Computed values

CrMnFeAl3Si3 [C2/m]
functional: HSE06
theoretical minimum direct band gap: 1.54 eV

scandium silicide (Sc5Si4) [No. 62]
functional: r²SCAN
remark: the magnetic order is undecided
net magnetization: 0.15 Bohr magnetons per atom

Eu4As2O [No. 139]
functional: r2SCAN+rVV10
net magnetization: 4.00 Bohr magnetons per atom

wurtzite BeSe(10-10) surface
functional: r²SCAN
γ_surf: 0.51 J/m²

calcium erbium sulfide (CaEr2S4) [No. 62]
functional: r²SCAN
elongation ratio of the Wulff shape: 1.04
Wulff shape flatness: 1.37
fractional area of the dominant set of symmetry-equivalent faces on the Wulff polyhedron: 46 %
⟨γ⟩_Wulff: 0.66 J/m²
energy of formation of a 5 nm nanocrystal: -2.301 eV per atom
Wulff shape sphericity Ψ: 0.87

intermetallic W2ReAl2(010) surface [No. 65], slab: large
functional: RPBE
Ead of H using RPBE: -0.25 eV

Sc3ZrGaSi2Te [Cmcm]
functional: r²SCAN
ΔHf: -0.95 eV per atom

strontium tin sulfide (SrSnS2) [No. 166]
functional: r2SCAN+rVV10
bulk modulus B0: 58 GPa